Relaxed structures from a DFT study of the aqueous equilibrium [Ge(C6H4O2)2(H2O)2] ⇌ [Ge(C6H4O2)2(OH)(H2O)]⁻ + H⁺; ligand, in any protonation state: catecholate

They can include metastable forms and fragments. Learned potentials proposed many of the starting structures.

A dissolved species (12 C, 1 Ge, 9 H and 5 O atoms, charge -1, singlet), relaxed in B3LYP-D4 in a continuum of water:
27
pbc="F F F"
Ge 0.505 -0.655 0.405
O 0.832 -0.383 -1.398
C 1.767 0.585 -1.605
C 2.241 0.951 -2.861
C 3.203 1.97 -2.955
C 3.675 2.606 -1.802
C 3.195 2.237 -0.534
C 2.239 1.226 -0.437
O 1.697 0.791 0.721
H 1.862 0.445 -3.752
H 3.582 2.264 -3.937
H 4.424 3.398 -1.882
H 3.556 2.728 0.373
O -0.734 0.174 1.505
C -1.926 -0.486 1.511
C -3.017 -0.116 2.29
C -4.2 -0.87 2.207
C -4.276 -1.974 1.352
C -3.174 -2.347 0.565
C -1.998 -1.602 0.647
O -0.876 -1.859 -0.062
H -2.942 0.75 2.952
H -5.062 -0.587 2.815
H -5.199 -2.556 1.292
H -3.223 -3.208 -0.106
O 1.501 -1.927 1.195
H 2.345 -1.554 1.498

A dissolved species (12 C, 1 Ge, 11 H and 6 O atoms, charge -1, singlet), relaxed in B3LYP-D4 in a continuum of water:
30
pbc="F F F"
Ge 0.155 -1.785 -0.135
O 1.612 -2.041 1.109
C 2.285 -0.891 1.307
C 3.38 -0.743 2.16
C 3.995 0.515 2.275
C 3.521 1.61 1.546
C 2.419 1.466 0.686
C 1.81 0.22 0.573
O 0.74 -0.028 -0.23
H 3.743 -1.604 2.725
H 4.852 0.633 2.943
H 4.006 2.585 1.642
H 2.035 2.311 0.109
O -1.209 -1.416 -1.359
C -1.927 -0.264 -1.428
C -1.694 0.65 -2.465
C -2.471 1.803 -2.606
C -3.5 2.059 -1.694
C -3.74 1.163 -0.648
C -2.964 0.007 -0.501
O -3.258 -0.845 0.523
H -0.888 0.428 -3.169
H -2.271 2.497 -3.426
H -4.118 2.955 -1.791
H -4.538 1.347 0.076
O 0.74 -3.093 -1.224
O -1.077 -2.275 1.109
H -2.489 -1.434 0.739
H 1.537 -3.493 -0.842
H -0.688 -2.338 1.996

A dissolved species (12 C, 1 Ge, 11 H and 6 O atoms, charge -1, singlet), relaxed in B3LYP-D4 in a continuum of water:
30
pbc="F F F"
Ge 0.003 1.168 -0.126
O 0.656 -0.433 -0.937
C 1.927 -0.69 -0.565
C 2.664 -1.794 -0.994
C 3.983 -1.961 -0.542
C 4.557 -1.03 0.329
C 3.82 0.085 0.762
C 2.51 0.253 0.318
O 1.716 1.29 0.669
H 2.205 -2.515 -1.675
H 4.561 -2.827 -0.876
H 5.584 -1.165 0.678
H 4.256 0.821 1.442
O -0.819 0.313 1.346
C -2.094 -0.023 1.039
C -2.958 -0.677 1.918
C -4.265 -0.983 1.504
C -4.7 -0.637 0.222
C -3.834 0.021 -0.668
C -2.535 0.328 -0.263
O -1.633 0.961 -1.05
H -2.606 -0.942 2.918
H -4.942 -1.494 2.194
H -5.717 -0.877 -0.097
H -4.161 0.297 -1.674
O -0.373 2.912 0.308
O 0.778 2.023 -1.97
H 0.392 3.316 0.744
H 0.314 2.838 -2.224
H 0.709 1.421 -2.73

A dissolved species (12 C, 1 Ge, 13 H and 7 O atoms, charge -1, singlet), relaxed in B3LYP-D4 in a continuum of water:
33
pbc="F F F"
Ge 1.177 -0.432 -1.683
O 0.481 -2.041 -0.917
C 0.3 -1.918 0.414
C -0.299 -2.886 1.22
C -0.444 -2.644 2.597
C 0.01 -1.446 3.157
C 0.618 -0.47 2.35
C 0.764 -0.706 0.984
O 1.323 0.165 0.12
H -0.654 -3.816 0.771
H -0.917 -3.4 3.229
H -0.107 -1.262 4.228
H 0.974 0.472 2.773
O -0.489 0.329 -2.056
C -1.16 1.086 -1.149
C -2.261 0.565 -0.457
C -2.987 1.354 0.441
C -2.608 2.683 0.658
C -1.503 3.213 -0.017
C -0.771 2.427 -0.913
O 0.296 2.98 -1.557
H -2.537 -0.476 -0.641
H -3.845 0.929 0.968
H -3.167 3.311 1.356
H -1.189 4.247 0.147
O 3.223 -1.336 -1.198
O 2.091 1.085 -2.251
O 1.385 -1.258 -3.3
H 0.928 2.284 -1.887
H 3.844 -1.276 -1.942
H 3.653 -0.87 -0.462
H 2.88 1.25 -1.714
H 0.992 -2.142 -3.269

A dissolved species with 12 outer waters (12 C, 1 Ge, 33 H and 17 O atoms, charge -1, singlet), relaxed in B3LYP-D4 in a continuum of water:
63
pbc="F F F"
Ge -0.322 1.025 -0.276
O 0.274 0.82 -2.028
C 1.23 1.738 -2.354
C 1.934 1.735 -3.553
C 2.898 2.733 -3.771
C 3.141 3.709 -2.8
C 2.429 3.709 -1.59
C 1.473 2.719 -1.372
O 0.72 2.608 -0.251
H 1.731 0.966 -4.301
H 3.458 2.742 -4.709
H 3.893 4.482 -2.978
H 2.609 4.466 -0.824
O -1.657 1.97 0.608
C -2.797 1.232 0.74
C -3.897 1.625 1.495
C -5.013 0.773 1.555
C -5.014 -0.444 0.866
C -3.902 -0.838 0.105
C -2.795 0.005 0.047
O -1.66 -0.261 -0.646
H -3.88 2.579 2.026
H -5.883 1.07 2.144
H -5.887 -1.099 0.919
H -3.89 -1.786 -0.437
O 0.581 0.029 0.892
H 1.561 0.188 0.885
O 1.002 -2.914 3.559
H 0.303 -2.216 3.422
H 1.763 -2.443 3.932
O 1.873 3.111 2.192
H 1.537 2.929 1.283
H 2.366 2.312 2.432
O 3.074 -2.128 -0.683
H 2.532 -2.663 -0.058
H 2.458 -1.964 -1.434
O -1.527 0.969 4.592
H -0.986 0.976 5.396
H -1.228 1.761 4.072
O 3.251 0.243 0.627
H 3.282 -0.625 0.142
H 3.78 0.106 1.427
O -0.719 -2.86 -0.764
H -1.066 -1.96 -0.574
H -0.066 -3.083 -0.062
O -0.798 3.072 3.027
H 0.174 3.101 2.879
H -1.147 2.753 2.166
O 1.045 -1.782 -2.604
H 0.793 -0.841 -2.475
H 0.426 -2.258 -1.999
O -0.191 -2.698 -4.883
H -0.663 -1.96 -5.296
H 0.305 -2.293 -4.128
O -0.877 -1.118 2.897
H -1.103 -0.392 3.525
H -0.363 -0.682 2.177
O -1.844 -4.094 -3.032
H -1.481 -3.718 -2.202
H -1.33 -3.642 -3.736
O 1.342 -3.586 0.953
H 1.484 -4.544 0.919
H 1.267 -3.363 1.92

A dissolved species with 12 outer waters (12 C, 1 Ge, 35 H and 18 O atoms, charge -1, singlet), relaxed in B3LYP-D4 in a continuum of water:
66
pbc="F F F"
Ge 0.705 -0.205 -0.416
O 1.2 -2.019 -0.826
C 2.473 -2.281 -0.464
C 3.116 -3.5 -0.677
C 4.448 -3.657 -0.258
C 5.124 -2.602 0.361
C 4.481 -1.372 0.574
C 3.159 -1.216 0.163
O 2.446 -0.072 0.326
H 2.576 -4.315 -1.165
H 4.954 -4.611 -0.423
H 6.161 -2.729 0.683
H 4.999 -0.539 1.055
O -0.098 -0.731 1.246
C -1.394 -1.075 1.063
C -2.239 -1.504 2.087
C -3.573 -1.828 1.792
C -4.055 -1.72 0.484
C -3.21 -1.286 -0.55
C -1.885 -0.963 -0.261
O -0.999 -0.527 -1.186
H -1.85 -1.586 3.104
H -4.234 -2.165 2.594
H -5.094 -1.973 0.259
H -3.573 -1.193 -1.575
O 0.354 1.601 -0.213
O 1.401 0.207 -2.258
H 0.988 2.1 0.346
H 1.026 1.06 -2.616
H 1.241 -0.514 -2.95
O -2.129 1.05 -3.135
H -2.763 1.555 -2.575
H -1.721 0.415 -2.5
O 2.908 1.154 2.746
H 2.813 0.676 1.889
H 2.055 0.955 3.2
O -2.053 2.181 0.815
H -2.379 1.354 1.204
H -1.177 1.933 0.403
O -0.667 -3.934 -1.153
H 0.035 -3.257 -0.976
H -1.343 -3.764 -0.479
O -0.568 3.256 2.922
H 0.274 3.412 2.435
H -1.195 2.96 2.222
O 0.175 2.532 -2.794
H -0.686 2.118 -3.045
H 0.166 2.474 -1.811
O -3.748 2.447 -1.35
H -3.157 2.408 -0.558
H -3.831 3.39 -1.555
O -1.447 -2.686 -3.473
H -1.232 -3.186 -2.645
H -1.897 -1.889 -3.151
O 1.806 3.282 1.5
H 2.408 3.987 1.22
H 2.352 2.622 2.002
O 0.323 0.64 3.607
H -0.05 1.534 3.448
H 0.149 0.147 2.771
O -1.455 5.53 4.194
H -1.139 4.731 3.705
H -1.584 6.201 3.508
O 1.012 -1.663 -4.049
H 0.109 -2.048 -3.895
H 0.987 -1.303 -4.949
